Calculated properties

r2SCAN+D3(BJ) gives zinc-blende beryllium selenide [F-43m, cubic] an enthalpy of formation of -0.9 eV atom⁻¹.